{"formula": "ZnBr3Cl", "sg": "#151", "xc": "r2SCAN+rVV10", "net magnetic moment [μB per atom]": 0.00}
{"formula": "Ba2CoTeO6", "sg": "#225", "xc": "r2SCAN+U", "net magnetic moment [μB per atom]": 0.00}
{"formula": "ZrTe", "sg": "P-6m2", "xc": "r2SCAN+rVV10", "net magnetic moment [μB per atom]": 0.00}
{"formula": "PbO", "sg": "R3m", "xc": "HSE06", "net magnetic moment [μB per atom]": 0.00}
{"formula": "BaRh2P2", "sg": "#139", "xc": "optB86b-vdW", "net magnetic moment [μB per atom]": 0.00}
{"formula": "γ-Ag3SI", "xc": "r2SCAN+rVV10", "net magnetic moment [μB per atom]": 0.00}
{"formula": "W2MnB2", "sg": "P4/mbm", "xc": "r2SCAN", "net magnetic moment [μB per atom]": 0.00}
{"formula": "Li3FeF6", "sg": "C2", "xc": "r2SCAN+U", "net magnetic moment [μB per atom]": 0.00}
{"formula": "Ca2WO5", "sg": "P21/c", "xc": "HSE06", "net magnetic moment [μB per atom]": 0.00}
{"formula": "Sc2TiPt3", "sg": "P-3m1", "xc": "PBEsol", "net magnetic moment [μB per atom]": 0.00}
{"formula": "clinocervantite (SbO2)", "xc": "r2SCAN", "net magnetic moment [μB per atom]": 0.00}
{"formula": "K3BP2", "sg": "#71", "xc": "r2SCAN+rVV10", "net magnetic moment [μB per atom]": 0.00}
{"formula": "ordered SrGe0.5Si0.5C3", "sg": "#187", "xc": "r2SCAN", "net magnetic moment [μB per atom]": 0.00}
{"formula": "Li2ZnSi2", "sg": "#141", "xc": "r2SCAN", "net magnetic moment [μB per atom]": 0.00}
{"formula": "BaSeO3", "sg": "Pm-3m", "xc": "r2SCAN+rVV10", "net magnetic moment [μB per atom]": 0.00}
{"formula": "NbTe2", "sg": "#194", "xc": "r2SCAN", "remark": "the magnetic order is undecided", "net magnetic moment [μB per atom]": 0.00}